Calculated properties

Compound & Symmetry & System & Theory & Remark & Result \\
\hline
beta-Si3N4 & P63/m & N on Si's site, net spin 1 μB at charge 0 and 0 μB at charge -1, in a metastable form at charge 0 & HISS & this method missed its lab check & (0/−) thermodynamic transition level above the valence band edge 2.24 eV; (0/−) thermodynamic transition level below the conduction band edge 4.38 eV \\
polar orthorhombic ZrO$_{2}$ (space group Pca2₁) & - & (001) film, +2% biaxial strain, homogeneous switching via Pbcm with O crossing the cation planes & HSE06 on r2SCAN+rVV10 geometries & - & theoretical energy gap (at the transition state) 5.10 eV \\
gaseous nPrCHO & - & name: butanal & binary-encounter-Bethe (BEB) theory on Hartree-Fock orbitals with an ωB97M-V threshold & - & maximum total electron ionization cross section σ$_{max}$ 11.1 Å² \\
molybdenum incorporated at one lattice site of the silicon plane that terminates the (112) surface of tetragonal WSi$_{2}$ & - & - & r2SCAN+rVV10 on rescaled rev-vdW-DF2 geometries & the same calculation in rev-vdW-DF2 missed its lab check on pure metals & ΔE$_{sub}$ (Mo from Mo(s), Si to Si(s)) 1.98 eV; seg. energy (ref. like site at depth 4.4 Å, negative favors this site) -0.28 eV \\
SiH$_{2}$Cl on Si/Ti-terminated Ti$_{5}$Si$_{3}$(0001) & - & - & RPBE//rev-vdW-DF2 & the same calculation in rev-vdW-DF2 missed its lab check; the program warned about an electronic state & formation energy (gas-phase references: SiH$_{4}$, HCl, H$_{2}$) -2.21 eV \\
trisilylamine adsorbed on α-quartz SiO2(0001) with 9.7 geminal silanols per nm² & - & coverage 0.70 per nm², intact & ωB97M-V//r2SCAN+rVV10 & the same calculation in r2SCAN+rVV10 missed its lab check & adsorption energy E$_{ads}$ (negative = exothermic) -0.54 eV \\
adsorbate-free anatase TiO$_{2}$(101) & - & ordered monolayer of the carboxylic acid C13H10O2 (R-COOH → RCOO* + H*, R = biphenyl-4-yl, H* on a surface anion), surface density 2.58 molecules per nm², 1 in each cell & rev-vdW-DF2 & this kind of calculation missed its lab check; such changes were mostly too negative & surface-dipole contribution to the work function change on coating (vacuum-level step, no band bending) -1.34 eV \\
amorphous HfO2 with 6.7 OH per nm² & - & reaction Hf(NMe2)4 → HfC8H24N4(H)* (in which the surface's O-H bond parts, with what it took from the surface in brackets; Hf(NMe2)4 = tetrakis(dimethylamido)hafnium) at a full inhibitor layer of butylphosphonic acid (bound by BuPO3H2 + OH* → PC4H10O3* + H2O; 3.3 per nm²), less one molecule per cell,, 1.19 nm² cell & optB88-vdW//r2SCAN+rVV10 & not checked against measurements; from a constrained structure, not a true saddle; one patch of a glass that a learned potential made & energy of the transition state with respect to the separated reactants -1.18 eV; change in transition-state energy on inhibition, inhibited minus uninhibited, most favourable site on each surface 1.09 eV \\